RPBE run on single Ru adatom on a single pseudomorphic layer of Rh on Ir(111) (remark: not checked against measurements; the added element's arrangement is assumed) finished: hopping diffusion barrier E_hop along the lowest-barrier direction = 0.199 eV
DLPNO-CCSD(T)/CBS//B3LYP-D4 plus ωB97M-V/SMD solvation run on the aqueous reaction Si(CH3)3(OSiH3) + HF → SiF(CH3)3 + SiH3(OH), undissociated molecules at 1 mol/L in pure water, no explicit solvent (remark: checked against only a few measurements; the continuum hydrates HF too weakly) finished: Gibbs free energy of reaction at 25 °C = -33.9 kJ/mol
LAK on r2SCAN geometries run on amorphous oxide with a metal composition of In:Ga:Zn = 1:3:2, H atom (of a hydroxyl; nearest O at 0.984 and 1.89 Å; its O has Zn at 1.97 Å (which has 4 O), In at 2.11 Å (6 O)) at interstitial H (charge +1; as a hydroxyl; nearest metals Zn at 2.5 Å, In at 2.7 Å, Zn at 2.8 Å, Ga at 3.0 Å and Zn at 3.0 Å) (remark: such values missed their lab check, which had only other elements; a learned potential made the glass) finished: C_Q(²H) = 0.236 MHz, η (EFG) = 0.07
r2SCAN+rVV10 run on amorphous TiO2 with 4.1 OH per nm², reaction O-[C4H12NSi]* + Hf(NMe2)4 → O-Hf(NMe2)3* + [C4H12NSi]NMe2* (Hf(NMe2)4 = tetrakis(dimethylamido)hafnium) at a full inhibitor layer of bis(dimethylamino)dimethylsilane (bound by SiMe2(NMe2)2 + H* → SiC4H12N* + C2H7N; 2.0 per nm²), less one molecule per cell,, 1.46 nm² cell (remark: not checked against measurements; one patch of a glass that a learned potential made) finished: reaction energy before product desorption, relative to the separated reactants = -1.33 eV
DD-PBE0 on HSE06 geometries run on HfSiO4 [I41/amd], vacancy of O next to a vacancy of O, charge -1, spin 1/2, about C1 symmetry, nucleus: Si with 3 O at 1.68 to 1.70 Å, 2.75 Å from the atom with the most spin (remark: this charge is never the stable one) finished: integrated spin magnetization in the atom's Voronoi volume = 0.096 electrons
PBEsol + non-self-consistent spin-orbit coupling run on Pt [Fm3̄m, No. 225], freestanding (100) thin film (t = 2.94 nm), 15-atomic-layer-thick film finished: N(E_F) = 1.81 states/(eV atom)
r²SCAN run on alpha-quartz SiO₂, B dopant on an O site (B_O) (remark: the spin is unsure; a lower state may be missing) finished: number of unpaired spins in charge state +1 = 0.0
ωB97M-V//ωB97X-D3(BJ) run on gas-phase dissociation AlF3(NCMe)⁻ → AlF2(NCMe) + F⁻, NCMe: acetonitrile (remark: not checked against measurements) finished: energy change on dissociation at 0 K = 4.82 eV
r²SCAN run on amorphous oxide with a metal composition of In:Ga:Zn = 10:1:1, O atom (bonded to 3 In and 1 Zn; 3.74 Å from the defect) at interstitial H (charge -1; as a hydroxyl; nearest metals Zn at 2.5 Å, In at 2.6 Å, In at 2.6 Å, In at 3.0 Å and In at 3.3 Å) (remark: such values missed their lab check; a learned potential made the glass; it may ionize in a larger cell; metals trap two of the electrons, and in HSE06 such forms are almost never as stable as charge +1) finished: oxygen-17 quadrupolar coupling C_Q = -2.84 MHz, η (EFG) = 0.31
r2SCAN with HSE06 band edges run on zinc blende BP, N in an interstitial position (Nᵢ) (remark: a lower state may be missing) finished: (+1/-1) charge transition level above the VBM = 1.18 eV, (+1/-1) charge transition level below the CBM = 0.78 eV
r2SCAN+rVV10 run on InF₃(011̄2), top In atom (originally bonded to 6 F) carrying 3 NMe2 (the surface has 3 F fewer), in-plane supercell area: 1.17 nm2 (remark: a state may be metastable) finished: Bader charge of the In atom = 1.85 e, summed ligand Bader charge = -1.20 e, outward displacement Δz of the indium atom = 1.93 Å, shortest bond length between the In atom and the surface = 2.22 Å, residual coordination number of the In atom to the surface = 1
HSE06 run on AlN (aluminum nitride), Ba dopant on an Al site (Ba_Al) (remark: this charge state isn't settled) finished: Ba–N nearest-neighbour bond length for charge +3 = 2.36 Å, off-center displacement of Ba (charge state +3) = 0.02 Å